Simulation summary

Compound & Case & Method & Result \\
\hline
gaseous Te(CF3)2⁻ & doublet, anion of: bis(trifluoromethyl)tellurium & ωB97X-D3(BJ) & center–ligand internuclear distance R(Te–C) 2.327 angstrom; C–Te–C valence angle 146 deg \\
gaseous TeEt2⁺ & doublet, cation of: diethyltellurium & ωB97X-D3(BJ) & center–ligand internuclear distance R(Te–C) 2.113 angstrom; C–Te–C valence angle 98 deg \\
gaseous TeMe(NCO) & name: (isocyanato)(methyl)tellurium & ωB97X-D3(BJ) & center–ligand internuclear distance R(Te–C) 2.112 angstrom; d(Te–N) 2.014 angstrom; C–Te–N angle 92 deg \\
gaseous Te(iPr)F & name: fluoro(isopropyl)tellurium & ωB97X-D3(BJ) & center–ligand internuclear distance R(Te–C) 2.126 angstrom; d(Te–F) 1.922 angstrom; C–Te–F angle 94 deg \\
gaseous TeMe & name: methyltellurium & ωB97X-D3(BJ) & d(Te–C) 2.128 angstrom \\